Computed values

* LuAuGe in P63mc: DFT (LDA) (remark: doubtful) D(E) averaged from about 0.2 eV below to about 0.2 eV above EF 0.141 states/eV per atom
* Pb4SSeTe2 in C2/m: DFT-PBE mass density 7.818 g/cc, average nearest-neighbor distance ⟨dNN⟩ 3.106 angstrom, unit-cell edge length a 14.85 angstrom, b-axis length 4.477 angstrom, unit cell dimension c 7.754 angstrom, lattice angle β of the conventional cell 100.0 deg
* In2BP2As in P3m1: PBEsol+D3(BJ) (remark: doubtful: it includes the strain energy of another functional's geometry) formation energy per atom 0.2 eV/atom
* ZrSiO4 in Cmmm: DFT (LDA) formation energy per atom -3.2 eV/atom; vs measured: ZrSiO4 (phase not stated): formation enthalpy = -2033 kJ/mol (298 K)
* cubic tricesium hexafluoroaluminate, +1% axial strain in the [111] direction: DFT-HSE06 computed direct band gap 8.728 eV
* MgCdPb2O4 in P4mm: LDA+U computed direct band gap 1.581 eV
* W2SSe3, sheet, +1% uniaxial strain in its plane, at right angles to a shortest lattice vector: GFN1-xTB (tight binding) computed band-gap energy 2.0 eV
* Sr2TiRuO6 in I4/m, (100)-plane biaxial strain: -3.6%: MACE-MPA-0 (machine-learned potential) strain energy per atom 26.95 meV atom⁻¹, mean in-plane stress σ∥ (positive = tensile) -10.03 GPa